O₉Ti₂V₄ (C2/c) by r2SCAN+U+rVV10 (remark: the magnetic order is undecided) => net magnetic moment 0.00 μB/atom
calcium-ferrite-type CaGa₂O₄, Ga self-interstitial (Gaᵢ) by the study of a defect in HSE06 (with r2SCAN's lattice and size correction) => defect's deepest level by HSE06, from the nearer band edge 1.84 eV
Hf₂MnSb₅Zr₈ (211) surface (I422) by r2SCAN meta-GGA => surface energy 1.62 J/m2
Ag₂CdGeS₄ (Pmn2₁) by HSE06+D3 => formation energy -0.42 eV/atom
SnGeO4 (P21/c) by r2SCAN meta-GGA => bulk modulus 222 GPa
CaAl2As2O7 (R32) by r2SCAN meta-GGA => bulk modulus 75 GPa
As₂BaGeO₈ (C2/m) by DD-r2SCANH with spin-orbit coupling => excess of the least direct gap over the band gap by DD-r2SCANH 0.08 eV
DyNi₂P₂ (116) surface (I4/mmm), spin-paired calculation by r2SCAN meta-GGA => surface energy 1.30 J/m2
CdCrO₄ (Cmcm) by r2SCAN meta-GGA => net magnetic moment 0.00 μB/atom
Ge₁₆LuO₅₆Sc₁₅ (R3̄m) by r2SCAN meta-GGA => density 5.42 g/cm³, energy above competing phases 0 meV/atom, cohesive energy 6.02 eV/atom
CPd₂Y₆ (C2/m) by HSE06 hybrid DFT => formation energy -0.55 eV/atom
As₂BaF₁₂ (P4̄m2) by HSE06+D3 => net magnetic moment 0.00 μB/atom
Ge₃Y₄ (211) surface (I4̄3d) by r2SCAN meta-GGA (remark: on the first side of (211), O next to Y, H to Ge and Y) => barrier to splitting adsorbed H2O in r2SCAN 0.14 eV, energy of H2O's fragments side by side in r2SCAN -2.39 eV, transition-state energy for splitting H2O in r2SCAN -1.029 eV
BaCa₂O₈V₂ (R3̄) by r2SCAN meta-GGA => shear modulus 40 GPa, Young's modulus 105 GPa
inverse spinel Ga₂NiO₄ (Imma), neutral O vacancy (V_O), under oxygen-rich conditions by r2SCAN+U => formation energy 5.00 eV
Al₂Cr₂FeMn (001) surface (P4mm) by r2SCAN meta-GGA => surface energy 1.61 J/m2